First-principles data

At the DFT-HSE06 level, SrGe2BrCl5 (#8) (remark: doubtful: the cells may differ in a second way, such as a distortion that only some of them made, so their differences needn't come from the stated change) shows a computed E_gap of 3.64 eV.
At the DFT-PBEsol level, SrCdO2 (#123) (remark: doubtful: the gap is so narrow that the bands may be crossed or inverted) shows a computed direct band gap of 0.330 eV.
According to SevenNet-l3i5 (machine-learned potential), Ba2MgIn3 (#8) has a mean atomic volume of 33.5 Å³ per atom.
According to DFT-r2SCAN, Bi3GaO (Pm-3m) has a mean atomic volume of 24.5 Å³ per atom.